DFT results

La3Pd4Cu4 [Immm], ε_[100] = +1.5%, uniaxial; r2SCAN meta-GGA; volume 19.5 Å^3/atom
ZrCr2B4 [Immm], same cell size and shape as TaCr2B4; DFT (PBEsol) (remark: doubtful: the average over energy may be far from the value at the Fermi level itself, and can even change the other way); density of states N(E) averaged over approximately EF ± 0.2 eV 0.581 states/eV per atom
ordered Ti0.5Zr0.5SeTe [C2/m]; optB88-vdW; volume 27.5 Å^3/atom
Ta2Ga [I4/mmm], on the lattice of Ta2Cd; SOGGA; density of states N(E) averaged over approximately EF ± 0.2 eV 0.960 states/eV per atom; Fermi velocity averaged over the Fermi surface 3.151 10⁵ m/s
InCr4NiSe8 [F-43m], +1.5% uniaxial strain along [001]; r2SCAN meta-GGA (remark: doubtful: the run may have ended in a false, metastable or unconverged electronic or spin state); calculated bandgap energy 0.00 eV
BaTa4C6 [P4/mmm]; SevenNet-0 (machine-learned potential); ΔHf 0.36 eV per atom
CdB2GeO6 [R-3]; HSE06 hybrid DFT; calculated direct gap Eg,dir 5.766 eV
PtIn2GeO6 [R3], ε_[0001] = +1.2%, uniaxial; r2SCAN meta-GGA; mean transverse strain ε_trans -0.367 %
V6ReMn [Cmmm]; OFR2; density of states N(E) averaged over approximately EF ± 0.2 eV 0.832 states/eV per atom
PbZn2SeTe2 [P3m1]; LC-ωPBE; calculated bandgap energy 5.36 eV
V4N3 [I4/mmm]; r2SCAN meta-GGA; ΔHf -1.17 eV per atom
C9H3I2NO2S [C2/c]; r2SCAN+D4; hole conductivity effective mass (directional harmonic mean) 3.788 mₑ
ZrSnPtS6 [P3m1]; rev-vdW-DF2; average electron effective mass 0.53 mₑ
Pt3ZrTeSe7 [P3m1], ε_[11-20] = +1.5%, uniaxial; rev-vdW-DF2; volume 22.6 Å^3/atom
ordered In0.25Al0.75Sb0.25As0.75 [P3m1]; r2SCAN meta-GGA; average electron effective mass 0.12 mₑ
LiO2I [Cmcm]; MACE-MPA-0+D3(BJ) (machine-learned potential); G_Hill 14.53 GPa; E_VRH 38.28 GPa; ν_VRH 0.317
CuOF [C2/m]; HISS; largest local magnetic moment (spin contribution) 0.448 μ_B
K2LiAs [Cmcm]; r2SCAN meta-GGA; volume 30.3 Å^3/atom
ordered Ta0.5Nb0.5NiSi [Pmn21]; r2SCAN meta-GGA; maximum first-shell bond length around silicon 2.655 Å
SrScAlSe4 [P4/nbm]; DFT (PBEsol); volume 27.4 Å^3/atom
zinc-blende CdSe [F-43m], +2.4% (110) biaxial strain; WC; calculated bandgap energy 0.23 eV [experiment: unstrained CdSe (sphalerite, F-43m): band gap = 1.7 eV (300 K, direct)]
CaTiN2O8 [P-3]; LDA+U; hole conductivity effective mass (directional harmonic mean) 1.595 mₑ
Pb3Sb2O8 [C2/m]; HSE06+BSE; refractive index n at 589 nm with electron-hole interaction 2.592
Cd3Al2O6 [R3m]; MACE-MPA-0 (machine-learned potential); single-crystal elastic constant C44 9.63 GPa; ν_VRH 0.426